First-principles data

Calculations on *C2H5 → *C2H4 + *H on the Al/Co-terminated CoAl(110) facet with RPBE//rev-vdW-DF2 (remark: not checked against measurements) yield a reaction energy relative to isolated adsorbed species, without coadsorbate interactions of -0.54 eV.
With optB88-vdW//rev-vdW-DF2, we obtain for H loss from SiH2Cl2* to give SiHCl2* and H* on the Si-terminated (111) facet of C54-type TiSi2 already carrying 8.8 Si adatoms per nm² (A = 1.36 nm²) (remark: not checked against measurements) a reaction energy relative to isolated adsorbed species, without coadsorbate interactions of -0.48 eV.
With RPBE//r²SCAN+rVV10, we obtain for the reaction OH* + CF3COOH → O2CCF3* + H2O (surface group's replacement) on hydroxylated wurtzite ZnO(0001) with 5.6 bridging OH/nm² (surface supercell of 1.08 nm²) (remark: not checked against measurements; the polar slab has an unscreened field; the product isn't quite the equation's) a reaction energy from separated reactants to separated products of -0.72 eV, a reaction energy from separated reactants to adsorbed products, before desorption of -1.25 eV and a desorption energy of the gaseous product of 0.52 eV.
Calculations on the reaction O-H* + MoCl5 → O-MoCl4* + HCl at a full inhibitor layer of ethanethiol (bound by EtSH + OH* → C2H5S* + H2O; 4.5 per nm²) on amorphous Al2O3 with 7.2 OH per nm² (1.11 nm² cell) with HSE06-D3(BJ)//r²SCAN+rVV10 (remark: not checked against measurements; one patch of a glass that a learned potential made; the slab has a lower form) yield an E(adsorbed products) − E(separated reactants) of -0.99 eV and a reaction energy from the separated reactants to the separated products of -0.69 eV.
Calculations on the reaction Ta(N(CH3)2)2(NH)* → Ta(N(CH3)2)2* + NH* on N-terminated ε-TaN(10-11) with RPBE//rev-vdW-DF2 (remark: this method puts whole depositions too far uphill) yield a reaction energy relative to isolated adsorbed species, without coadsorbate interactions of 0.41 eV.
Calculations on the elementary step cyclo[CCCH2CHCHCHCHCH]* → cyclo[CCCH2CHCHCCHCH]* + H* on the Al/Ir-terminated IrAl(110) surface with r²SCAN+rVV10//rev-vdW-DF2 (remark: not checked against measurements) yield a reaction energy relative to isolated adsorbed species, without coadsorbate interactions of 0.18 eV.
With optB88-vdW//rev-vdW-DF2, we obtain for the reaction Ti(C2H5)I3* → TiI3* + C2H5* on Al-terminated γ-TiAl(110) (remark: this method puts whole depositions too far uphill) a reaction energy relative to isolated adsorbed species, without coadsorbate interactions of 0.11 eV.
Calculations on loss of one F atom from adsorbed CCCC(CF2)O to the surface, forming CCCC(CF)O* and F*, on Al-terminated CuAl2(001) (θ phase) with RPBE//rev-vdW-DF2 (remark: not checked against measurements; the surface itself rearranges) yield a reaction energy relative to isolated adsorbed species, without coadsorbate interactions of -1.46 eV.